Calculated properties

* reaction MoCp(CO)2* → Mo(CO)2* + (Cp)* on Mo(110): harmonic transition-state theory on RPBE//rev-vdW-DF2 (remark: a much lower path may exist; DFT didn't follow the whole path) log10(k$_{f}$/s⁻¹) at 200 °C -8.5, log10(k$_{f}$/s⁻¹) at 300 °C -4.8, log10(k$_{f}$/s⁻¹) at 400 °C -2.1, log₁₀(k_−1/s⁻¹), reverse step, per site with θ = 1 for each reacting adsorbate, T = 300 °C 2.8
* the reaction RuCp(CO)2* → RuCp(CO)* + CO* on Ru(0001): harmonic transition-state theory on RPBE//rev-vdW-DF2 log10(k$_{f}$/s⁻¹) at 200 °C 11.4, log10(k$_{f}$/s⁻¹) at 300 °C 11.7, log10(k$_{f}$/s⁻¹) at 400 °C 11.9, log₁₀(k_−1/s⁻¹), reverse step, per site with θ = 1 for each reacting adsorbate, T = 300 °C 7.2
* Ti(NH$_{3}$)Cl* fragmentation step giving TiCl* + NH$_{3}$* on a TiN(100) slab with an N/Ti mixed termination: harmonic transition-state theory on r2SCAN+rVV10//rev-vdW-DF2 (remark: the same calculation in rev-vdW-DF2 missed its lab check on barriers) log10(k$_{f}$/s⁻¹) at 200 °C 8.0, log10(k$_{f}$/s⁻¹) at 300 °C 8.9, log10(k$_{f}$/s⁻¹) at 400 °C 9.4, log₁₀(k_−1/s⁻¹), reverse step, per site with θ = 1 for each reacting adsorbate, T = 300 °C 11.2
* Al(CH$_{3}$)$_{2}$F dissociation into Al(CH$_{3}$)F and CH$_{3}$ on the Al-terminated (110) surface of γ-TiAl: harmonic transition-state theory on RPBE//rev-vdW-DF2 log10(k$_{f}$/s⁻¹) at 200 °C 12.1, log10(k$_{f}$/s⁻¹) at 300 °C 12.2, log10(k$_{f}$/s⁻¹) at 400 °C 12.3, log₁₀(k_−1/s⁻¹), reverse step, per site with θ = 1 for each reacting adsorbate, T = 300 °C 9.8, log10 of the reactive sticking coefficient at 300 °C -0.6
* the reaction Al(CH3)2Cl* → Al(CH3)2* + Cl* on Al-terminated θ-CuAl2(001) precovered with 15.7 Al per nm², 1.46 nm² cell: harmonic transition-state theory on optB88-vdW//rev-vdW-DF2 (remark: the same calculation in rev-vdW-DF2 missed its lab check on clean surfaces' barriers; the surface itself rearranges) log10(k$_{f}$/s⁻¹) at 200 °C 10.5, log10(k$_{f}$/s⁻¹) at 300 °C 11.0, log10(k$_{f}$/s⁻¹) at 400 °C 11.4, log₁₀(k_−1/s⁻¹), reverse step, per site with θ = 1 for each reacting adsorbate, T = 300 °C 11.2, log10 of the reactive sticking coefficient at 300 °C 0.0
* the reaction CH3CC* → CH2CC* + H* on Ru/Si-terminated CsCl-type RuSi(110): harmonic transition-state theory on RPBE//rev-vdW-DF2 log10(k$_{f}$/s⁻¹) at 200 °C -1.3, log10(k$_{f}$/s⁻¹) at 300 °C 1.1, log10(k$_{f}$/s⁻¹) at 400 °C 2.7, log₁₀(k_−1/s⁻¹), reverse step, per site with θ = 1 for each reacting adsorbate, T = 300 °C 4.9
* the reaction IrF6* + B* → IrF5* + BF* on Ir(211): harmonic transition-state theory on RPBE//rev-vdW-DF2 base-10 logarithm of the per-site forward rate constant in s⁻¹ at 200 °C and unit coverages 3.8, base-10 logarithm of the per-site forward rate constant in s⁻¹ at 300 °C and unit coverages 5.3, base-10 logarithm of the per-site forward rate constant in s⁻¹ at 400 °C and unit coverages 6.4, log₁₀(k_−1/s⁻¹), reverse step, per site with θ = 1 for each reacting adsorbate, T = 300 °C -13.0
* the reaction Si2* → 2 Si* on Rh(211): harmonic transition-state theory on r2SCAN+rVV10//rev-vdW-DF2 (remark: the same calculation in rev-vdW-DF2 missed its lab check on barriers; an adsorbate's atoms are at most weakly bonded to each other; the barrier may be too low, as DFT didn't follow the whole path; the slab's lower magnetic state isn't used) log10(k$_{f}$/s⁻¹) at 200 °C 5.9, log10(k$_{f}$/s⁻¹) at 300 °C 7.1, log10(k$_{f}$/s⁻¹) at 400 °C 8.0
* the reaction SiH3Br* → SiH2Br* + H* on Si-terminated C54-TiSi2(111): harmonic transition-state theory on RPBE//rev-vdW-DF2 (remark: a pose with a barely broken bond is lower; the saddle is mainly another motion than the bond's breaking; the reactant is unbound in this method, so this means little) log10(k$_{f}$/s⁻¹) at 200 °C 7.8, log10(k$_{f}$/s⁻¹) at 300 °C 8.3, log10(k$_{f}$/s⁻¹) at 400 °C 8.7
* reaction Ni(tmeda)Cl* → NiCl* + tmeda* on Al/Ni-terminated NiAl(110), tmeda: tetramethylethylenediamine: harmonic transition-state theory on optB88-vdW//rev-vdW-DF2 (remark: the same calculation in rev-vdW-DF2 missed its lab check on barriers) log10(k$_{f}$/s⁻¹) at 200 °C 7.8, log10(k$_{f}$/s⁻¹) at 300 °C 8.8, log10(k$_{f}$/s⁻¹) at 400 °C 9.5, log₁₀(k_−1/s⁻¹), reverse step, per site with θ = 1 for each reacting adsorbate, T = 300 °C 10.4
* Cl loss from MoCl$_{3}$* to give MoCl$_{2}$* and Cl* on the Si-terminated (10$\bar{1}$1) facet of hexagonal-phase MoSi$_{2}$: harmonic transition-state theory on RPBE//rev-vdW-DF2 (remark: the surface itself rearranges; no saddle, as the path falls straight to the products) log10(k$_{f}$/s⁻¹) at 200 °C 12.9, log10(k$_{f}$/s⁻¹) at 300 °C 12.9, log10(k$_{f}$/s⁻¹) at 400 °C 13.0
* reaction step from WOCl$_{4}$* and BH$_{2}$* to WOCl$_{3}$* and BH$_{2}$Cl* on the W(110) facet: harmonic transition-state theory on RPBE//rev-vdW-DF2 (remark: only an estimate, as no saddle converged; further bonds break past the saddle) base-10 logarithm of the per-site forward rate constant in s⁻¹ at 200 °C and unit coverages 10.9, base-10 logarithm of the per-site forward rate constant in s⁻¹ at 300 °C and unit coverages 11.2, base-10 logarithm of the per-site forward rate constant in s⁻¹ at 400 °C and unit coverages 11.4, log₁₀(k_−1/s⁻¹), reverse step, per site with θ = 1 for each reacting adsorbate, T = 300 °C 6.3
* MoO$_{2}$(NH)Cl$_{2}$* → MoO$_{2}$(HCl)NCl* on the Mo/N-terminated β-Mo$_{2}$N(001) surface: harmonic transition-state theory on optB88-vdW//rev-vdW-DF2 (remark: the same calculation in rev-vdW-DF2 missed its lab check on barriers; no saddle was found on the path) log10(k$_{f}$/s⁻¹) at 200 °C 0.7, log10(k$_{f}$/s⁻¹) at 300 °C 3.0, log10(k$_{f}$/s⁻¹) at 400 °C 4.7
* reaction CH$_{3}$NH$_{2}$* → CH$_{3}$* + NH$_{2}$* on Si-terminated IrSi(011) (axes b < a < c): harmonic transition-state theory on RPBE//rev-vdW-DF2 log10(k$_{f}$/s⁻¹) at 200 °C -6.6, log10(k$_{f}$/s⁻¹) at 300 °C -3.1, log10(k$_{f}$/s⁻¹) at 400 °C -0.7, log₁₀(k_−1/s⁻¹), reverse step, per site with θ = 1 for each reacting adsorbate, T = 300 °C -11.7, log10 of the reactive sticking coefficient at 300 °C -12.5
* reaction SiH* → H* + Si* on Si-terminated HfSi(210) (axes b < c < a): harmonic transition-state theory on RPBE//rev-vdW-DF2 log10(k$_{f}$/s⁻¹) at 200 °C 10.1, log10(k$_{f}$/s⁻¹) at 300 °C 10.7, log10(k$_{f}$/s⁻¹) at 400 °C 11.1, log₁₀(k_−1/s⁻¹), reverse step, per site with θ = 1 for each reacting adsorbate, T = 300 °C 9.7
* the reaction Al(N(CH3)2)3* + ScCp2Cl* → Al(N(CH3)2)3Cl* + ScCp2* on Al/Sc-terminated Al3Sc(111): harmonic transition-state theory on optB88-vdW//rev-vdW-DF2 (remark: the same calculation in rev-vdW-DF2 missed its lab check on barriers) base-10 logarithm of the per-site forward rate constant in s⁻¹ at 200 °C and unit coverages -2.7, base-10 logarithm of the per-site forward rate constant in s⁻¹ at 300 °C and unit coverages -0.3, base-10 logarithm of the per-site forward rate constant in s⁻¹ at 400 °C and unit coverages 1.4, log₁₀(k_−1/s⁻¹), reverse step, per site with θ = 1 for each reacting adsorbate, T = 300 °C 3.1